{"formula": "hexagonal CrN3Sr3", "sg": "P63/m", "case": "at 5 GPa", "xc": "PET-OMat-S (machine-learned potential)", "volume [Å^3/atom]": 19}